Task: estimate the r²SCAN result for Ni5TiSc4 (space group P4/mmm).
Answer: nearest-neighbour Ti–Ni distance 2.57 angstrom and nearest-neighbour Sc–Ni distance 2.70 angstrom

Q: What does r²SCAN give for bixbyite-type thulium(III) sulfide?
A: The nearest-neighbour Tm–S distance is 2.69 angstrom.